| crystal | space group | case | functional | remark | result |
|---|---|---|---|---|---|
| ordered Mg$_{0.25}$Hg$_{0.75}$Te | R3m, No. 160 | - | revM06 | - | calculated direct gap E$_{g}$,dir 1.748 eV |
| Ca$_{2}$Ag$_{3}$La | P4/mmm, No. 123 | in the unit cell of Ca$_{2}$Mg$_{3}$La | SCAN+rVV10 | - | DOS within ~0.2 eV of E$_{F}$ 0.721 states/eV per atom |
| Hf$_{3}$ZrIr$_{4}$As$_{4}$ | P$\bar{4}$3m, No. 215 | - | AM05 | - | B$_{0}$ 177 GPa |
| ScAl$_{2}$Ga$_{2}$N$_{5}$ | R3m, No. 160 | - | r2SCAN | without LO-TO splitting | highest-frequency Γ mode without LO–TO splitting 802 cm^-1 |
| CsKBaMnBr$_{6}$ | P3m1, No. 156 | - | r2SCAN | doubtful: the cell and its end members may not have kept one structure | mixing enthalpy with respect to P$\bar{3}$m1 Cs$_{2}$BaMnBr$_{6}$ and P$\bar{3}$m1 K$_{2}$BaMnBr$_{6}$ 1.135 meV/atom |
| NiNO$_{2}$F$_{6}$ | Cmmm, No. 65 | external pressure of 1.5 GPa | rVV10 | - | calculated band-gap energy 0.0 eV |
| ScGaAl$_{2}$N$_{4}$ | P3m1, No. 156 | external pressure of 1.5 GPa | PET-OMat-S (machine-learned potential) | - | atomic volume 12 Å³/atom |
| CaInSiH | P3m1, No. 156 | - | RPA@r2SCAN | - | formation enthalpy -0.2 eV atom⁻¹ |
| Ba2Cd3AgGe4 | C222 | - | PET-MAD-S 1.6 (machine-learned potential) | without LO-TO splitting | highest-frequency Γ mode without LO–TO splitting 206 cm^-1 |
| ScNbO$_{4}$ (scandium orthoniobate) | C2/m, No. 12 | - | SevenNet-l3i5 (machine-learned potential) | - | min. optical phonon freq. at Γ (imag. as negative) 80.12 cm^-1 |
| PdNiSi4 | R-3m | - | PBEsol | - | DOS within ~0.2 eV of E$_{F}$ 0.334 states/eV per atom; Hill shear modulus 22.06 GPa; Young's modulus E in the Hill approximation 63.08 GPa; single-crystal elastic constant C11 195.7 GPa; single-crystal elastic constant C12 133.0 GPa; single-crystal elastic constant C13 120.3 GPa |
| cubic indium mononitride | - | -1.2% axial strain in the [111] direction | r2SCAN+D4 | - | strain energy 1.506 meV/atom; σ (uniaxial, tension positive) -2.500 GPa |